Simulation summary

Task: estimate the rev-vdW-DF2 result for Al(N(CH3)2)3(ads) + CuCl(ads) → Al(N(CH3)2)3Cl(ads) + Cu(ads) on θ-CuAl2(101) with mixed Al/Cu termination (remark: the surface itself rearranges).
Answer: TS Cu···Cl distance (bond cleavage) 2.42 angstrom, Al···Cl distance in the TS geometry (bond making) 2.46 angstrom, magnitude of the imaginary vibrational wavenumber at the saddle point, slab kept rigid 65 cm⁻¹, q_Bader(ads) at the TS -1.68 e and ZPE(TS) − ZPE(reactant state) 0.02 eV